First-principles data

r2SCAN meta-GGA gives Hf6PdBi2 (P-62m, hexagonal) a shear modulus μ of 61.5 GPa, a Young's modulus of 158 GPa, a Poisson's ratio ν of 0.29, a density ρ of 13.4 g/cm3, a bulk modulus (K) of 123 GPa and a Ranganathan–Ostoja-Starzewski anisotropy index of 0.18.
r²SCAN+rVV10 predicts that In2SnGeTe4 (P2/m, monoclinic) has a shear modulus μ of 20.1 GPa, a Young's modulus of 53.1 GPa, a Poisson's ratio ν of 0.32, a density ρ of 6.60 g/cm3, a bulk modulus (K) of 49.6 GPa and a Ranganathan–Ostoja-Starzewski anisotropy index of 1.1.
r2SCAN meta-GGA gives CuAu-type NbIr a shear modulus μ of 109 GPa, a Young's modulus of 290 GPa, a Poisson's ratio ν of 0.33, a density ρ of 14.9 g/cm3, a bulk modulus (K) of 275 GPa and a Ranganathan–Ostoja-Starzewski anisotropy index of 0.92. In experiments on NbIr (P4/mmm), the Young's modulus is 268 GPa (L1_0), the density is 15.2 g/cm³ (L1_0) and the bulk modulus is 301 GPa (CuAu type).
r2SCAN meta-GGA predicts that Rh2TiAl (I4/mmm, tetragonal) has a shear modulus μ of 99.0 GPa, a Young's modulus of 257 GPa, a Poisson's ratio ν of 0.30, a density ρ of 8.31 g/cm3, a bulk modulus (K) of 215 GPa and a Ranganathan–Ostoja-Starzewski anisotropy index of 0.51.
r2SCAN meta-GGA gives Ba2Pd6SnAs (R-3m, rhombohedral) a shear modulus μ of 20.9 GPa, a Young's modulus of 58.0 GPa, a Poisson's ratio ν of 0.39, a density ρ of 7.99 g/cm3, a bulk modulus (K) of 84.7 GPa and a Ranganathan–Ostoja-Starzewski anisotropy index of 1.4.
r2SCAN meta-GGA predicts that Ti2MoSn (Cmcm, orthorhombic) has a shear modulus μ of 76.0 GPa, a Young's modulus of 195 GPa, a Poisson's ratio ν of 0.29, a density ρ of 7.52 g/cm3, a bulk modulus (K) of 151 GPa and a Ranganathan–Ostoja-Starzewski anisotropy index of 0.32.
r2SCAN meta-GGA predicts that Sr3Ca (Pmmm, orthorhombic) has a shear modulus μ of 6.4 GPa, a Young's modulus of 16.5 GPa, a Poisson's ratio ν of 0.29, a density ρ of 2.37 g/cm3, a bulk modulus (K) of 12.9 GPa and a Ranganathan–Ostoja-Starzewski anisotropy index of 3.7.
r2SCAN meta-GGA predicts that LiLa2TaO6 (P21/c, monoclinic) has a shear modulus μ of 57.5 GPa, a Young's modulus of 145 GPa, a Poisson's ratio ν of 0.27, a density ρ of 7.21 g/cm3, a bulk modulus (K) of 101 GPa and a Ranganathan–Ostoja-Starzewski anisotropy index of 0.52.
r2SCAN meta-GGA predicts that V6RuGe (Pm-3, cubic) has a shear modulus μ of 94.5 GPa, a Young's modulus of 247 GPa, a Poisson's ratio ν of 0.31, a density ρ of 7.48 g/cm3, a bulk modulus (K) of 217 GPa and a Ranganathan–Ostoja-Starzewski anisotropy index of 0.14.
r²SCAN+rVV10 gives Ni3P2Se8 (P-3m1, trigonal) a shear modulus μ of 10.1 GPa, a Young's modulus of 26.2 GPa, a Poisson's ratio ν of 0.29, a density ρ of 4.69 g/cm3, a bulk modulus (K) of 20.5 GPa and a Ranganathan–Ostoja-Starzewski anisotropy index of 2.7.
r²SCAN+rVV10 gives Ba2Hg (I4/mmm, tetragonal) a shear modulus μ of 9.5 GPa, a Young's modulus of 24.1 GPa, a Poisson's ratio ν of 0.27, a density ρ of 5.95 g/cm3, a bulk modulus (K) of 17.4 GPa and a Ranganathan–Ostoja-Starzewski anisotropy index of 0.40.
r2SCAN meta-GGA predicts that EuIn (P4/mmm, tetragonal) has a shear modulus μ of 20.6 GPa, a Young's modulus of 52.2 GPa, a Poisson's ratio ν of 0.27, a density ρ of 7.25 g/cm3, a bulk modulus (K) of 37.3 GPa and a Ranganathan–Ostoja-Starzewski anisotropy index of 3.0.
r2SCAN meta-GGA gives Dy3Pt2Ga9 (Immm) a shear modulus μ of 60.4 GPa, a Young's modulus of 151 GPa, a Poisson's ratio ν of 0.25, a density ρ of 9.84 g/cm3, a bulk modulus (K) of 99.7 GPa and a Ranganathan–Ostoja-Starzewski anisotropy index of 0.41.
r2SCAN meta-GGA predicts that MgZnGeO4 (Imma, orthorhombic) has a shear modulus μ of 91.5 GPa, a Young's modulus of 236 GPa, a Poisson's ratio ν of 0.29, a density ρ of 5.28 g/cm3, a bulk modulus (K) of 186 GPa and a Ranganathan–Ostoja-Starzewski anisotropy index of 0.23.
r2SCAN meta-GGA gives Mg3CuGa12 (P4/mmm, tetragonal) a shear modulus μ of 6.4 GPa, a Young's modulus of 18.5 GPa, a Poisson's ratio ν of 0.45, a density ρ of 5.86 g/cm3, a bulk modulus (K) of 61.6 GPa and a Ranganathan–Ostoja-Starzewski anisotropy index of 8.7.
r2SCAN meta-GGA predicts that Na2BeF4 (P21/c) has a shear modulus μ of 19.2 GPa, a Young's modulus of 49.9 GPa, a Poisson's ratio ν of 0.30, a density ρ of 2.57 g/cm3, a bulk modulus (K) of 41.5 GPa and a Ranganathan–Ostoja-Starzewski anisotropy index of 0.45. As measured, it has a density of 2.477 g/cm³ (γ', monoclinic, 293 K, pycnometry).
r2SCAN meta-GGA predicts that Ba2Rh5Ge4 (Fmmm) has a shear modulus μ of 48.1 GPa, a Young's modulus of 125 GPa, a Poisson's ratio ν of 0.30, a density ρ of 8.20 g/cm3, a bulk modulus (K) of 103 GPa and a Ranganathan–Ostoja-Starzewski anisotropy index of 0.55.
r2SCAN meta-GGA gives Sr2Au3 (Immm) a shear modulus μ of 19.7 GPa, a Young's modulus of 52.8 GPa, a Poisson's ratio ν of 0.34, a density ρ of 9.73 g/cm3, a bulk modulus (K) of 55.2 GPa and a Ranganathan–Ostoja-Starzewski anisotropy index of 0.23.
r2SCAN meta-GGA gives LaMg11Pt (C2/m) a shear modulus μ of 27.8 GPa, a Young's modulus of 69.7 GPa, a Poisson's ratio ν of 0.26, a density ρ of 3.41 g/cm3, a bulk modulus (K) of 47.6 GPa and a Ranganathan–Ostoja-Starzewski anisotropy index of 0.58.
r2SCAN meta-GGA predicts that HfTiSnC (P63mc, hexagonal) has a shear modulus μ of 96.3 GPa, a Young's modulus of 236 GPa, a Poisson's ratio ν of 0.23, a density ρ of 9.19 g/cm3, a bulk modulus (K) of 145 GPa and a Ranganathan–Ostoja-Starzewski anisotropy index of 0.00.
r2SCAN meta-GGA gives KTaS5 (P21/c) a shear modulus μ of 9.8 GPa, a Young's modulus of 25.4 GPa, a Poisson's ratio ν of 0.29, a density ρ of 3.77 g/cm3, a bulk modulus (K) of 17.4 GPa and a Ranganathan–Ostoja-Starzewski anisotropy index of 3.1.
r²SCAN+rVV10 gives CsReBrCl3 (Ama2) a shear modulus μ of 7.7 GPa, a Young's modulus of 20.3 GPa, a Poisson's ratio ν of 0.31, a density ρ of 4.70 g/cm3, a bulk modulus (K) of 18.2 GPa and a Ranganathan–Ostoja-Starzewski anisotropy index of 0.20.
r2SCAN meta-GGA predicts that MgTa6C3S6 (C2/m) has a shear modulus μ of 66.9 GPa, a Young's modulus of 166 GPa, a Poisson's ratio ν of 0.24, a density ρ of 8.72 g/cm3, a bulk modulus (K) of 99.8 GPa and a Ranganathan–Ostoja-Starzewski anisotropy index of 1.1.
r2SCAN meta-GGA gives Mg2ZrCu (I4/mmm) a shear modulus μ of 39.9 GPa, a Young's modulus of 101 GPa, a Poisson's ratio ν of 0.27, a density ρ of 4.41 g/cm3, a bulk modulus (K) of 71.3 GPa and a Ranganathan–Ostoja-Starzewski anisotropy index of 0.70.